* monoclinic ZrO2, F at an interstitial site paired with N substituting for O, charge -1, spin 1/2, on the O site with 3 Zr at a mean 2.09 Å, about C1 symmetry, nucleus: Zr with 6 O at 2.07 to 2.35 Å, 1 N at 2.13 Å and 1 F at 2.54 Å, 2.13 Å from the atom with the most spin: DD-PBE0 on HSE06 geometries (remark: this charge is never the stable one) CQ(⁹¹Zr) -49.2 MHz, Voronoi spin population of the atom -0.002 electrons
* ZrHfO4 in Pc, Co substituting for Hf, polar orthorhombic phase, Hf and Zr in alternate (001) planes, charge -3, spin 1, about C1 symmetry, nucleus: Zr with 7 O at 1.97 to 2.29 Å, 3.15 Å from the atom with the most spin: HSE06 (remark: not checked against measurements) CQ(⁹¹Zr) -40.4 MHz, asymmetry parameter of the electric-field-gradient (EFG) tensor 0.82